Task: estimate the LDA result for Ag₈Sb (100) in I4/mmm (13.0 Å thick).
Answer: density of states within about 0.2 eV of the Fermi energy 0.341 states/eV per atom

Task: estimate the r2SCAN+SOC result for IrAu₂Zn₅ (100) in I4/mmm (10.0 Å thick).
Answer: computed bandgap 0.00 eV

Q: What does BEEF-vdW give for MgCrPd₆ in Pmmm?
A: The density of states within about 0.4 eV of the Fermi energy is 0.984 states/eV per atom and the maximum local spin moment is 3.171 μ_B.

Task: estimate the AM05 result for a neutral La-on-Ag antisite (6-fold site) in LaAg₃Sb₂ in P3̄m1 (36-atom supercell, elemental reference states) (remark: doubtful: it includes the strain energy of another functional's geometry).
Answer: E_f -1.23 eV

Task: estimate the AM05 result for L12 CrNi3 in Pm-3m.
Answer: magnetization M 0.54 μ_B/atom

Q: What does r2SCAN give for Y4Pd12PS15 in R32?
A: The lattice parameter a is 9.440 angstrom and the c-axis lattice parameter is 23.07 angstrom.

Task: estimate the r2SCAN result for LiGaPb₂O₆ in P3̄1m.
Answer: computed E_LUMO − E_HOMO 0.000 eV

Task: estimate the PBEsol+SOC result for a Bi-on-Mn substitution in K₂MnH₆ in Fm3̄m (1 out of 4) (remark: doubtful: the run may have ended in a false, metastable or unconverged electronic or spin state).
Answer: total spin magnetic moment of the cell 9.909 μ_B

Task: estimate the HSE12 result for MgNi₄P₂ (112̄0) in R3̄m (9.4 Å thick).
Answer: computed bandgap 0.00 eV

Task: estimate the HSE12s result for the (110) surface of rutile VO2 in P42/mnm (12.8 Å film).
Answer: magnetization M 0.33 μ_B/atom

Q: What does r2SCAN give for PtPd2Te3Se3 in P3m1?
A: The lattice parameter a is 3.922 angstrom and the c-axis lattice parameter is 15.40 angstrom.

Task: estimate the r2SCAN result for an As-on-Sb substitution (site 2 of 3) in La₂MnPd₃Sb₄ in C222 (1 out of 12) (remark: not the ground state).
Answer: density of states within about 0.4 eV of the Fermi energy 0.369 states/eV per atom, near-EF spin polarization -3.39 %, total spin magnetic moment of the cell 13.12 μ_B and maximum local spin moment 4.186 μ_B

Q: What does LDA give for SrBaCaNSb in Pmmm?
A: The ΔH_mix relative to SrCa₂NSb (P4/mmm) and SrBa₂NSb (P4/mmm) is 38.24 meV/atom.

Task: estimate the PBEsol result for TiTaSn (001) in I4/mmm (14.6 Å thick).
Answer: density of states within about 0.2 eV of the Fermi energy 0.600 states/eV per atom

Q: What does r2SCAN give for V₁₂MoWMn₂ in I4/mmm?
A: The density is 7.929 g cm⁻³, the average nearest-neighbour interatomic distance is 2.554 angstrom, the lattice parameter a is 5.924 angstrom, the c-axis lattice parameter is 11.95 angstrom, the mean interatomic distance between molybdenum and its 8 nearest neighbouring atoms is 2.601 angstrom and the mean interatomic distance between tungsten and its 8 nearest neighbouring atoms is 2.610 angstrom.

Task: estimate the optB88-vdW result for AuAg₃In₈ (111) in Pm3̄m (11.4 Å thick) (remark: doubtful: it includes the strain energy of another functional's geometry).
Answer: specific surface energy 0.59 J m⁻²